Task: estimate the r²SCAN+rVV10 result for an isolated slab with 5 metal-atom layers built from bulk ferroelectric Pca21 Hf₀.₅Zr₀.₅O₂ in the (010) orientation (bare faces, alternately stacked Hf and Zr planes, polar direction parallel to c) (remark: not checked against measurements; it may have no barrier to the lower form; only metastable).
Answer: effective CN in cation plane 3, counted from the surface of higher vacuum energy 6.2